crystal; symmetry; case; theory; remark; ¹⁷O A-tensor eigenvalue of smallest magnitude [MHz]; intermediate-magnitude principal value of the ¹⁷O hyperfine tensor [MHz]; oxygen-17 hyperfine interaction tensor eigenvalue farthest from zero [MHz]; core contribution to the ¹⁷O Fermi contact term [MHz]
alpha-aluminum(III) oxide; -; rhodium interstitial (Rh(i)), charge +2, spin 1/2, about Ci symmetry, nucleus: O with 4 Al at 1.88 to 2.08 Å and 1 Rh at 2.16 Å, 2.16 Å from the atom with the most spin, mean of 2 alike; HSE; -; -62.9; -63.2; -126; 16.5
MgO (magnesium monoxide); -; complex formed by magnesium-site scandium and magnesium-site titanium (Sc(Mg)–Ti(Mg)), charge +1, spin 1, about C2v symmetry, nucleus: O with 6 Mg at 2.08 to 2.11 Å, 4.7 Å from the atom with the most spin, mean of 2 alike; HSE; -; -0.31; -0.31; -0.73; 0.03
HfZrO4 (hafnium zirconate); Pc, No. 7; complex formed by zirconium-site aluminum and hafnium-site gallium (Al(Zr)–Ga(Hf)), polar orthorhombic phase, Hf and Zr in alternate (001) planes, charge -1, spin 1/2, about C1 symmetry, nucleus: O with 1 Zr at 2.02 Å and 2 Hf at 2.02 to 2.11 Å, 2.82 Å from the atom with the most spin; HSE; this charge is never the stable one; -0.40; -0.51; -9.40; 2.20
rutile germanium(IV) oxide; -; germanium-site cobalt (Co(Ge)), charge -2, spin 3/2, about D2h symmetry, nucleus: O with 3 Ge at 1.86 to 1.90 Å, 4.38 Å from the atom with the most spin, mean of 2 alike; HSE; -; -2.52; -2.61; -3.29; 0.02
ZnO (zinc monoxide); -; complex formed by zinc-site silver and zinc-site aluminum (Ag(Zn)–Al(Zn)), charge +1, spin 1/2, about C1 symmetry, nucleus: O with 3 Zn at 1.95 to 1.97 Å and 1 Ag at 2.10 Å, 2.1 Å from the atom with the most spin; HSE; -; 2.72; 2.85; -70.6; 21.0
m-hafnium(IV) oxide; -; complex formed by oxygen-site carbon and hafnium-site tin (C(O)–Sn(Hf)), charge +1, spin 1/2, on the O site with 3 Hf at a mean 2.08 Å, about C1 symmetry, nucleus: O with 2 Hf at 1.99 to 2.10 Å and 1 Sn at 2.06 Å, 2.8 Å from the atom with the most spin; HSE; this charge is never the stable one; -3.54; -4.22; -13.9; 2.21
low quartz (silicon(IV) oxide); -; complex formed by oxygen-site sulfur and silicon-site zirconium (S(O)–Zr(Si)), charge +1, spin 1/2, about C1 symmetry, nucleus: O with 2 Si at 1.60 to 1.62 Å, 3.05 Å from the atom with the most spin, the lower in isotropic coupling's size of 2 such; HSE; -; -0.04; -0.16; -6.61; 1.58
monoclinic zirconium(IV) oxide; -; complex formed by zirconium-site titanium and a fluorine interstitial (Ti(Zr)–F(i)), charge -2, spin 1/2, about C1 symmetry, nucleus: O with 1 Ti at 1.97 Å and 2 Zr at 2.06 to 2.10 Å, 1.97 Å from the atom with the most spin; HSE; -; 2.75; 3.74; 4.48; -1.66
beta-Ga2O3; C2/m; Ca on Ga's site next to a vacancy of Ga, charge -1, spin 1/2, on the Ga site with 4 O at a mean 1.84 Å and the Ga site with 6 O at a mean 2.00 Å, about C1 symmetry, nucleus: O with 3 Ga at 1.83 to 1.95 Å, 2.56 Å from the atom with the most spin; HSE; -; -1.97; -2.06; -8.95; 1.40
anatase titanium(IV) oxide; I41/amd, No. 141; titanium-site cobalt (Co(Ti)), charge +2, spin 3/2, about C1 symmetry, nucleus: O with 1 Co at 1.85 Å and 2 Ti at 1.97 Å, 1.85 Å from the atom with the most spin; HSE; a lower, rearranged state exists; -2.89; 3.06; -6.17; 0.96
cubic yttrium sesquioxide; -; complex formed by oxygen-site nitrogen and oxygen-site nitrogen (N(O)–N(O)), charge -1, spin 1/2, about C2 symmetry, nucleus: O with 4 Y at 2.25 to 2.37 Å, 2.97 Å from the atom with the most spin, mean of 2 alike; HSE; this charge is never the stable one; 0.04; 0.13; -3.84; 0.90